Calculations on a substitutional sulfur impurity (SSi) in silicon-I (charge +2, no free-carrier scattering, 1e20 defects/cm³, 300 K, relaxation-time approximation) with r2SCAN + T-matrix and Boltzmann transport (remark: this method missed its lab check on dopants that give free carriers) yield a frequency at which the cumulative κL reaches 50% of its total of 2.1 THz and a phonon mean free path at 50% cumulative thermal conductivity of 920 nm. Calculations on Ru on C's site in 4H-SiC (P63mc) (4H polytype, quasi-cubic (k) C site, neutral, 1e20 defects/cm³, 300 K, relaxation-time approximation) with HSE06 (partly with r2SCAN force constants) + T-matrix and Boltzmann transport (remark: the same calculation in r2SCAN missed its lab check; from a small supercell, whose images affect the defect strongly; rough, as it relaxed to another structure than r2SCAN's; that move may be an artifact of one k-point) yield a frequency at which the cumulative κL reaches 50% of its total of 2.1 THz and a phonon mean free path at 50% cumulative thermal conductivity of 1500 nm. With HSE06 (partly with r2SCAN force constants) + T-matrix and Boltzmann transport, we obtain for tin substituting for zinc (SnZn) in rhombohedral indium gallium zinc oxide (R3m, rhombohedral) (ordered model, charge +2, no free-carrier scattering, 1e20 defects/cm³, 300 K, relaxation-time approximation) (remark: the same calculation in r2SCAN missed its lab check on dopants that give free carriers; the defect's scattering is probably a little low; the real, disordered material conducts heat much less well) a frequency at which the cumulative κL reaches 50% of its total of 1.6 THz and a phonon mean free path at 50% cumulative thermal conductivity of 230 nm. With HSE06 (partly with r2SCAN force constants) + T-matrix and Boltzmann transport, we obtain for selenium substituting for arsenic (SeAs) in zinc-blende indium(III) arsenide (F-43m, cubic) (charge +1, no free-carrier scattering, 1e20 defects/cm³, 300 K, relaxation-time approximation) (remark: the same calculation in r2SCAN missed its lab check on dopants that give free carriers; the defect's scattering is probably a little low) a frequency at which the cumulative κL reaches 50% of its total of 1.1 THz and a phonon mean free path at 50% cumulative thermal conductivity of 440 nm.